First-principles data

Crystal  Space group  Case  experiment  Functional  Calculated minimum vertical band gap [eV]
36H-carborundum  -  -  SiC (cubic, F-43m): smallest direct gap = 6.0 eV (300 K)  DD-PBE0  3.888
Rb2KNF6  Fm-3m  -  -  DD-r2SCANH  6.631
Rb2AgBiF6  Fm-3m  on the lattice of Rb2AgYF6  -  WC  3.186
MgSc2O4  Cmce  -  -  mBEEF  4.092